Computed values

1. Cd2CoBr6 [P-31m], (0001) surface: r2SCAN+rVV10 surface energy 0.1 J/m2
2. BaB2Se6 (001) surface [Cmce]: r2SCAN surface energy 0.0 J/m2
3. NbBe8Sn7As16 (niobium beryllium tin arsenide) [I-4], (105) facet: r2SCAN surface energy 0.8 J/m2
4. Sr2Pd6Ge (strontium palladium germanide) [C2/m], (001) facet: r2SCAN surface energy 1.0 J/m2
5. Bi3SbS6 [P21/m], (100) surface: r2SCAN+rVV10 surface energy 0.3 J/m2
6. ThFe2SiC [Cmcm], (112) surface: r2SCAN+rVV10 surface energy 1.9 J/m2
7. LiCl (lithium chloride) [P63mc], (10-10) facet: r2SCAN+rVV10 surface energy 0.3 J/m2
8. TmCoGe (thulium cobalt germanide) [Pnma], (102) facet, ISPIN = 1: PBEsol surface energy 1.7 J/m2
9. Ni7B3 (nickel boride) [P63mc], (10-12) facet, ISPIN = 1: r2SCAN surface energy 2.4 J/m2
10. Sc6Pd7Al16 [Fm-3m], (110) surface: r2SCAN surface energy 1.5 J/m2
11. melilite-type Be2Y2SiO7 (301) surface: LDA surface energy 1.7 J/m2
12. Co2Al9 intermetallic [P21/c], (001) facet, ISPIN = 1: r2SCAN surface energy 1.6 J/m2
13. brunogeierite (Fe2GeO4), (100) facet: r2SCAN surface energy 1.1 J/m2
14. ordered Hg0.5Zn0.5GeAs2 (103) surface [I-4]: r2SCAN surface energy 0.6 J/m2
15. A-site-ordered perovskite Fe4Cu3SmO12 (301) surface: r2SCAN surface energy 1.4 J/m2
16. Fe5Co intermetallic [Cmmm], (021) facet: r2SCAN surface energy 2.8 J/m2
17. Na6MgZr3Si2O8(PO4)4 [P1], (1-20) surface: r2SCAN+rVV10 surface energy 1.0 J/m2
18. Cs2MnS2 [Ibam], (110) surface: r2SCAN surface energy 0.2 J/m2
19. Fe7InP8O32 (102) surface [P1]: r2SCAN+U (remark: perhaps lowered by a distortion) surface energy 0.6 J/m2
20. Pt2NiGe (platinum nickel germanide) [Fmmm], (101) facet, ISPIN = 1: r2SCAN surface energy 1.7 J/m2
21. TaRaO2N (210) surface [P4/mmm]: r2SCAN+rVV10 surface energy 1.3 J/m2
22. Ce2Te3 (cerium telluride) [Pnma], (301) facet: r2SCAN surface energy 0.5 J/m2
23. RuIr3 intermetallic [I4/mmm], (112) facet: r2SCAN surface energy 2.6 J/m2
24. Fe3Al2Ge (iron aluminum germanide) [P63/mmc], (20-23) facet: r2SCAN surface energy 1.6 J/m2